DFT results

We ran harmonic transition-state theory on RPBE//rev-vdW-DF2 on the reaction MoCp(CO)* → Mo(CO)* + (Cp)* on Mo(321) (remark: the barrier may be far too high, as the path may not begin at the reactant's lowest pose; DFT didn't follow the whole path) and found that its log10 k_fwd (s⁻¹) at 200 °C is 1.6, its log10 k_fwd (s⁻¹) at 300 °C is 3.6, its log10 k_fwd (s⁻¹) at 400 °C is 5.0 and its log10 of the backward rate constant in site⁻¹ s⁻¹ at 300 °C and unit coverages is 5.0.
When the reaction Rh(EtCp)(cod)* → Rh(cod)* + (EtCp)* on Rh(211) (cod: 1,5-cyclooctadiene) is calculated with harmonic transition-state theory on RPBE//rev-vdW-DF2 (remark: the barrier may be far too high, as the path may not begin at the reactant's lowest pose; the reactant is unbound in this method, so this means little), the log10 k_fwd (s⁻¹) at 200 °C is 9.4, the log10 k_fwd (s⁻¹) at 300 °C is 10.1 and the log10 k_fwd (s⁻¹) at 400 °C is 10.6.
We ran harmonic transition-state theory on rev-vdW-DF2 on the surface reaction SiClI3* → SiClI2* + I* on the Ni-terminated δ-Ni2Si(100) surface (axes b < a < c) (remark: this method missed its lab check on barriers; the saddle has no imaginary mode on a rigid slab; the barrier may be too low, as DFT didn't follow the whole path; the saddle is mainly another motion than the bond's breaking) and found that its log10 k_fwd (s⁻¹) at 200 °C is 12.3, its log10 k_fwd (s⁻¹) at 300 °C is 12.4, its log10 k_fwd (s⁻¹) at 400 °C is 12.4 and its log10 of the fraction of gas-phase collisions with the surface that lead to reaction at 300 °C is 0.0.
When the fragmentation of adsorbed AlH(CH3) into AlH and CH3 adspecies on Al-terminated Al3Ta(110) is calculated with harmonic transition-state theory on RPBE//rev-vdW-DF2, the log10 k_fwd (s⁻¹) at 200 °C is 2.9, the log10 k_fwd (s⁻¹) at 300 °C is 4.5, the log10 k_fwd (s⁻¹) at 400 °C is 5.6 and the log10 of the backward rate constant in site⁻¹ s⁻¹ at 300 °C and unit coverages is 10.1.
When the reaction CH3N(C)CHCH(O)N(CH)CH3* → CH3N(C)CH(O)CHN(C)CH3* + H* on Co(0001) is calculated with harmonic transition-state theory on RPBE//rev-vdW-DF2, the log10 k_fwd (s⁻¹) at 200 °C is 11.2, the log10 k_fwd (s⁻¹) at 300 °C is 11.6, the log10 k_fwd (s⁻¹) at 400 °C is 11.9 and the log10 of the backward rate constant in site⁻¹ s⁻¹ at 300 °C and unit coverages is 5.6.
We ran harmonic transition-state theory on RPBE//rev-vdW-DF2 on CH3C(C)OH(a) → CH2C(C)OH(a) + H(a) on the Ir(211) facet and found that its log10 k_fwd (s⁻¹) at 200 °C is 3.3, its log10 k_fwd (s⁻¹) at 300 °C is 4.9, its log10 k_fwd (s⁻¹) at 400 °C is 5.9 and its log10 of the backward rate constant in site⁻¹ s⁻¹ at 300 °C and unit coverages is 4.2.
When the reaction CH3C(CH)C(CH2)CH2* → CH3C(C)C(CH2)CH2* + H* on Ru(10-15) is calculated with harmonic transition-state theory on RPBE//rev-vdW-DF2, the log10 k_fwd (s⁻¹) at 200 °C is 10.8, the log10 k_fwd (s⁻¹) at 300 °C is 11.3, the log10 k_fwd (s⁻¹) at 400 °C is 11.6 and the log10 of the backward rate constant in site⁻¹ s⁻¹ at 300 °C and unit coverages is 5.6.
When the reaction Al(CH3)(Cp)* → Al(Cp)* + CH3* on Al/Ni-terminated NiAl(110) is calculated with harmonic transition-state theory on RPBE//rev-vdW-DF2, the log10 k_fwd (s⁻¹) at 200 °C is 8.8, the log10 k_fwd (s⁻¹) at 300 °C is 9.3, the log10 k_fwd (s⁻¹) at 400 °C is 9.7 and the log10 of the backward rate constant in site⁻¹ s⁻¹ at 300 °C and unit coverages is 8.8.
We ran harmonic transition-state theory on RPBE//rev-vdW-DF2 on CH2N(a) → HCN(a) + H(a) on the W(110) facet and found that its log10 k_fwd (s⁻¹) at 200 °C is 9.7, its log10 k_fwd (s⁻¹) at 300 °C is 10.3, its log10 k_fwd (s⁻¹) at 400 °C is 10.7 and its log10 of the backward rate constant in site⁻¹ s⁻¹ at 300 °C and unit coverages is 2.3.
We ran harmonic transition-state theory on RPBE//rev-vdW-DF2 on the conversion of cyclo[CH2CH2CHCHCH] to cyclopentadiene and atomic hydrogen (all species adsorbed) on the aluminum/iridium-terminated (110) plane of IrAl and found that its log10 k_fwd (s⁻¹) at 200 °C is 8.1, its log10 k_fwd (s⁻¹) at 300 °C is 9.1, its log10 k_fwd (s⁻¹) at 400 °C is 9.8 and its log10 of the backward rate constant in site⁻¹ s⁻¹ at 300 °C and unit coverages is 3.8.
We ran harmonic transition-state theory on optB88-vdW//rev-vdW-DF2 on the reaction Co(CH3N(CH3)CH2CHN(CH3)CH3)* → Co* + CH3N(CH3)CH2CHN(CH3)CH3* on Si-terminated CoSi2(111) (remark: the same calculation in rev-vdW-DF2 missed its lab check on barriers) and found that its log10 k_fwd (s⁻¹) at 200 °C is 5.1, its log10 k_fwd (s⁻¹) at 300 °C is 6.6, its log10 k_fwd (s⁻¹) at 400 °C is 7.7 and its log10 of the backward rate constant in site⁻¹ s⁻¹ at 300 °C and unit coverages is 10.2.
We ran harmonic transition-state theory on RPBE//rev-vdW-DF2 on the reaction CHOH* → HCO* + H* on Si-terminated PtSi(011) (axes b < a < c) and found that its log10 k_fwd (s⁻¹) at 200 °C is 9.8, its log10 k_fwd (s⁻¹) at 300 °C is 10.3, its log10 k_fwd (s⁻¹) at 400 °C is 10.6 and its log10 of the backward rate constant in site⁻¹ s⁻¹ at 300 °C and unit coverages is 4.5.
We ran harmonic transition-state theory on optB88-vdW//rev-vdW-DF2 on the reaction Sc(cyclo[C(CH2)CHCHCHCH])(MeCp)2* → Sc(MeCp)2* + cyclo[C(CH2)CHCHCHCH]* on Al/Sc-terminated Al3Sc(111) (remark: the same calculation in rev-vdW-DF2 missed its lab check on barriers; a bond is so stretched that an adsorbate may be little more than its pieces; the path may rise further; the path may not begin at the reactant's pose; only an estimate, as no saddle converged) and found that its log10 k_fwd (s⁻¹) at 200 °C is 8.4, its log10 k_fwd (s⁻¹) at 300 °C is 9.2 and its log10 k_fwd (s⁻¹) at 400 °C is 9.7.
We ran harmonic transition-state theory on rev-vdW-DF2 on Rh(PF3)4(a) → Rh(PF3)3(a) + PF3(a), RhAl(110), Al/Rh termination (remark: this method missed its lab check on barriers; the saddle has no imaginary mode on a rigid slab) and found that its log10 k_fwd (s⁻¹) at 200 °C is 11.0, its log10 k_fwd (s⁻¹) at 300 °C is 11.2, its log10 k_fwd (s⁻¹) at 400 °C is 11.3 and its log10 of the backward rate constant in site⁻¹ s⁻¹ at 300 °C and unit coverages is -5.5.
We ran harmonic transition-state theory on RPBE//rev-vdW-DF2 on loss of one F atom from adsorbed SiF3CH3 to the surface, forming SiF2CH3* and F*, on Si-terminated Mo3Si(110) (remark: the reactant is unbound in this method, so this means little) and found that its log10 k_fwd (s⁻¹) at 200 °C is 0.2, its log10 k_fwd (s⁻¹) at 300 °C is 2.2 and its log10 k_fwd (s⁻¹) at 400 °C is 3.7.
When MoO2I* dissociation to MoO2* + I* over the hexagonal MoSi2(10-11) surface with Si termination is calculated with harmonic transition-state theory on rev-vdW-DF2 (remark: this method missed its lab check on barriers; the barrier may be too low, as DFT didn't follow the whole path), the log10 k_fwd (s⁻¹) at 200 °C is 4.3, the log10 k_fwd (s⁻¹) at 300 °C is 5.7 and the log10 k_fwd (s⁻¹) at 400 °C is 6.7.